Simulation summary

Calculations on the etch step (*N)2(*NH)Si(NH2) + HF(g) + H2O(g) → (*N)2(*NH)SiF + H2O(g) + NH3(g) (HF replacing NH2, with H2O as the proton's relay) on β-Si3N4(0001) with 6.0 × 10^14 cm⁻² NH2 and 6.0 × 10^14 cm⁻² NH (1.50 nm² surface cell) with transition-state theory on ωB97M-V//r2SCAN+rVV10 (remark: r2SCAN+rVV10 missed its lab check on barriers; a lower path may exist) yield a log10 k (k in s⁻¹) at 25 °C, starting from the adsorbed state of -6.5, a log10 k (k in s⁻¹) at 250 °C, starting from the adsorbed state of 2.1 and a log10 k (k in s⁻¹) at 600 °C, starting from the adsorbed state of 6.7.
With transition-state theory on RPBE//r2SCAN+rVV10, we obtain for the etch step (*O)2Si(OH)2 + H2O(g) + H2O(g) → (*O)Si(OH)3 + *OH + H2O(g) (H2O breaking the Si-O back bond, with a second H2O as the proton's relay; once the site has reacted with 1 H2O) on α-cristobalite SiO2(101) surface with 4.9 NH2 groups per nm² (1.63 nm² surface cell) (remark: r2SCAN+rVV10 missed its lab check on barriers; a higher saddle may lie on the way; a lower path may exist; the surface is metastable, as it has a lower form) a log₁₀ of the surface reaction rate constant k (s⁻¹) from the adsorbed state at 25 °C of -10.8.
With transition-state theory on rev-vdW-DF2//r2SCAN+rVV10, we obtain for the etch step (*Ge)(*GeH)(*Si)Si(OH) + H2O(g) → (*Ge)(*Si)Si(OH)2 + *GeH2 (H2O breaking the Si-Ge dimer bond) on Si0.5Ge0.5(100)-(2×1), with one H on each dimer atom (at the Si that starts bonded to O at 1.66, Si at 2.36, Ge at 2.40 and Ge at 2.46 Å, whose 2.46 Å bond breaks, 1.22 nm² cell) (remark: r2SCAN+rVV10 missed its lab check on barriers; one random arrangement of the alloy) a log₁₀ of the surface reaction rate constant k (s⁻¹) from the adsorbed state at 25 °C of -7.1, a log₁₀ of the surface reaction rate constant k (s⁻¹) from the adsorbed state at 250 °C of 1.1 and a log₁₀ of the surface reaction rate constant k (s⁻¹) from the adsorbed state at 600 °C of 5.5.
Calculations on the reaction O-H* + (O)2MoCl3* → (O)3MoCl2* + HCl (later ligand exchange; following O-H* + MoCl5 → O-MoCl4* + HCl and then O-H* + O-MoCl4* → (O)2MoCl3* + HCl; the grafted Mo is bonded to two O and one OH of the surface) on hydroxylated α-Al2O3(0001), with 15.3 bridging OH per nm² (1.37 nm² cell) with transition-state theory on r2SCAN+rVV10 (remark: this method missed its lab check on barriers; a higher saddle may lie on the way; the products lie above the transition state) yield a log10[k(100 °C)/s⁻¹] of 5.0, a log10[k(200 °C)/s⁻¹] of 6.6, a log10[k(300 °C)/s⁻¹] of 7.6 and a log10[k(400 °C)/s⁻¹] of 8.3.
With transition-state theory on r2SCAN+rVV10, we obtain for the reaction SiH2Cl* → SiHCl* + H* (decomposition of an adsorbed fragment; the group's H moves to a surface Ge atom that is bonded to its site, and its Si atom bonds to a surface Ge atom that is bonded to its site) at neighbouring atoms of two dimers in one row (Ge-SiH2Cl and Ge-Cl) on clean Ge(001)-(2×1) apart from the reaction site (2.56 nm² surface cell) (remark: this method missed its lab check on barriers; a state with two lone dangling bonds may have a lower, spin-polarized form; the reference surface relaxed to a lower form) a log10[k(300 °C)/s⁻¹] of 6.7, a log10[k(400 °C)/s⁻¹] of 7.6 and a log10[k(500 °C)/s⁻¹] of 8.3.
With transition-state theory on r2SCAN+rVV10, we obtain for the reaction SbH3(g) → SbH2* + H* (dissociative adsorption) at the two atoms of the upper terrace's last dimer (bare Si and bare Si) on stepped silicon (001)-(2×1) surface, rebonded SB edge structure, all other surface sites capped by H (4.73 nm² surface cell) (remark: this method missed its lab check on barriers; a barrierless path may exist; a lower path may exist) a log10 k (s⁻¹) for barrier crossing from the adsorbed state, 800 °C of 12.2.